Calculated properties

* rhombohedral Al7Ag2Mg3 (space group R-3m), Al(Ag)⁰, 48-atom cell, from the pure elements: PBEsol formation energy 0.68 eV
* Na5InS4 (space group P21/m), neutral S interstitial, 40-atom cell, from the pure elements: r2SCAN formation energy 0.61 eV